DFT results

- clean MgO(100), F atom (bonded to B, and to Mg of the surface; one of 2 alike) of intact adsorbed BF3, adsorbate coverage of 0.71 per nm²: HSE06 ΔSCF on r2SCAN+rVV10 geometries (remark: its lab check passed, but had no case like this) F 1s binding energy (referenced to the vacuum level of the adsorbate-free surface, calibrated to one measured line) 690.88 eV
- bare C54-TiSi2(001), F atom (bonded to Ti of the surface) of reacted SiMe3F (split into C3H9Si (on Si and Ti) and F (on Ti)), coverage 0.64 per nm²: r2SCAN ΔSCF on r2SCAN+rVV10 geometries (remark: its lab check passed, but had no case like this; the thin slab distorts; the surface is metastable, as it has a lower form; other products may be lower) F 1s core-level binding energy (CLBE, Fermi-level reference, aligned to one measured peak) 683.83 eV
- bare Pt(111), F atom (bonded to Pt of the surface; F-surface Pt 2.03 Å) of reacted ClF3 (split into ClF (on Pt) and 2 × F (on Pt)), coverage 0.94 per nm²: RPBE ΔSCF on r2SCAN+rVV10 geometries (remark: its lab check passed, but had no case like this; other products may be lower) F 1s core-level binding energy (CLBE, Fermi-level reference, aligned to one measured peak) 682.02 eV
- clean m-HfO₂(001), F atom (bonded to C; F-C 1.32 Å; one of 2 alike) of intact adsorbed hexafluoroacetylacetone (enol), adsorbate coverage of 0.95 per nm²: r2SCAN ΔSCF on r2SCAN+rVV10 geometries (remark: its lab check passed, but had no case like this; the surface is metastable, as it has a lower form; at best metastable, as a reacted form is lower; a bond of the surface opens) F 1s binding energy (referenced to the vacuum level of the adsorbate-free surface, calibrated to one measured line) 694.29 eV
- TiN(111) slab capped by a complete layer of NH in place of the next N plane, F atom (in F3Ti; bonded to Ti; one of 3 alike) of the adsorbed product of the step N-H* + TiF4 → N-TiF3* + HF, adsorbate coverage of 1.08 per nm²: RPBE ΔSCF on r2SCAN+rVV10 geometries (remark: its lab check passed, but had no case like this; an idealized termination; the product may have lower forms) F 1s core-level binding energy (CLBE, Fermi-level reference, aligned to one measured peak) 685.21 eV
- GaN(10-10), with one F on each top Ga and one H on each top N, surface F atom (bonded to Ga, and to Mo of the adsorbate; level with the adsorbate-free surface's top heavy atom) beside reacted MoO2Cl2 (turned into Cl2FMoO2 (with F from the slab, on F and Ga)), coverage 1.01 per nm²: r2SCAN ΔSCF on r2SCAN+rVV10 geometries (remark: its lab check passed, but had no case like this; other products may be lower) F 1s binding energy (referenced to the vacuum level of the adsorbate-free surface, calibrated to one measured line) 691.09 eV
- bare hexagonal La2O3(0001), F atom (bonded to 3 La of the surface) of reacted ClF3 (split into ClF (on La) and 2 × F (on La)), coverage 0.83 per nm²: r2SCAN ΔSCF on r2SCAN+rVV10 geometries (remark: its lab check passed, but had no case like this; other products may be lower; a little less sure, as it converged slowly) F 1s binding energy (referenced to the vacuum level of the adsorbate-free surface, calibrated to one measured line) 688.11 eV
- bare In0.5Ga0.5As(110), F atom (bonded to Ga and In of the surface) of reacted ClF3 (split into Cl (on As and In), F (on Ga), F (on In) and F (on Ga and In)), coverage 0.69 per nm²: PBEsol ΔSCF on r2SCAN+rVV10 geometries (remark: its lab check passed, but had no case like this; the alloy is an ordered stand-in; other products may be lower) F 1s binding energy (referenced to the vacuum level of the adsorbate-free surface, calibrated to one measured line) 688.88 eV
- adsorbate-free cubic-phase TaN(100) with structural distortion, F atom (bonded to Si) of intact adsorbed SiF4, adsorbate coverage of 0.65 per nm²: RPBE ΔSCF on r2SCAN+rVV10 geometries (remark: its lab check passed, but had no case like this; the thin slab distorts; the surface is metastable, as it has a lower form; partly dissociated, with a bond stretched by over 18%; the slab is probably too thin, so it may be 0.4 eV off) F 1s core-level binding energy (CLBE, Fermi-level reference, aligned to one measured peak) 685.98 eV
- bare anatase-phase TiO₂ (101) substrate, F atom (bonded to C; one of 7 alike) of intact adsorbed octafluorocyclobutane, adsorbate coverage of 0.86 per nm²: PBEsol ΔSCF on r2SCAN+rVV10 geometries (remark: its lab check passed, but had no case like this) F 1s binding energy (referenced to the vacuum level of the adsorbate-free surface, calibrated to one measured line) 694.12 eV
- AlN(101̄0) fully covered with Al-NH₂ and N-H groups (one NH₂ per top Al, one H per top N), F atom (in F5W; bonded to W; accepting an H bond from N) of reacted WF6 (split into F5H2NW (with NH2 from the slab, on N) and F (on Al)), adsorbate coverage of 1.08 per nm²: PBEsol ΔSCF on r2SCAN+rVV10 geometries (remark: its lab check passed, but had no case like this; other products may be lower) F 1s binding energy (referenced to the vacuum level of the adsorbate-free surface, calibrated to one measured line) 689.63 eV
- β-Si3N4(0001) with 6.0 F and 6.0 NH per nm², surface F atom (bonded to Si, and to Al of the adsorbate; level with the adsorbate-free surface's top heavy atom) beside intact adsorbed AlMe2(OiPr), coverage 0.67 per nm²: HSE06 ΔSCF on r2SCAN+rVV10 geometries (remark: its lab check passed, but had no case like this; at best metastable, as a reacted form is lower) F 1s binding energy (referenced to the vacuum level of the adsorbate-free surface, calibrated to one measured line) 692.80 eV
- bare InP(110), F atom (in F3S, which has no bond to the surface; bonded to S; F-S 1.53 Å) of reacted SF6 (split into F3S (with no bond to the surface), 2 × F (on In) and F (on P)), coverage 0.68 per nm²: r2SCAN ΔSCF on r2SCAN+rVV10 geometries (remark: its lab check passed, but had no case like this; other products may be lower; less sure, as electrons probably drifted into a level that the hole pulls down; a charge-transfer final state, so the main line may lie higher) F 1s binding energy (referenced to the vacuum level of the adsorbate-free surface, calibrated to one measured line) 693.27 eV
- a-Al₂O₃-coated a-In₃GaZn₂O₈, added F atom (bonded to 2 Al at 1.80 to 1.97 Å with an angle of 103°; 5.1 Å into the amorphous Al2O3 from the interface) at an O vacancy with added F (charge +1; 5.1 Å into the amorphous Al2O3 from the interface) in a stack: HSE06 ΔSCF (remark: atoms' shifts narrowly missed their lab check; one small model of the interface) core-level F 1s binding energy (on a scale that puts the mean O 1s line of the amorphous Al2O3 at 531 eV, calibrated to one measured line of each element) 687.17 eV
- Al2O3 on As-terminated In0.5Ga0.5As(001), added F atom (bonded to 2 Al at 1.80 to 1.88 Å with an angle of 135°; 0.9 Å into the amorphous Al2O3 from the interface) at an O vacancy with added F (charge +1; 0.9 Å into the amorphous Al2O3 from the interface) in a stack: HSE06 ΔSCF (remark: atoms' shifts narrowly missed their lab check; one small model of the interface; the alloy is an ordered stand-in) F 1s BE referenced to the In₀.₅Ga₀.₅As VBM (calibrated to a single experimental peak) 687.99 eV
- pristine β-Ga₂O₃(010), F atom (bonded to 2 Ga of the surface) of reacted MoF6 (split into F4Mo (on Ga and O) and 2 × F (on Ga)), adsorbate coverage of 0.73 per nm²: r2SCAN ΔSCF on r2SCAN+rVV10 geometries (remark: its lab check passed, but had no case like this; the surface is metastable, as it has a lower form; other products may be lower) F 1s binding energy (referenced to the vacuum level of the adsorbate-free surface, calibrated to one measured line) 691.26 eV